Calculated properties

Crystal & Symmetry & Functional & K_0 [GPa] \\
\hline
Rb2Zn2AsSb & P-6m2 & DFT-PBEsol & 30 \\
Sr2Mg2CdAgSn4 & C222 & PET-MAD-S 1.6 (machine-learned potential) & 45 \\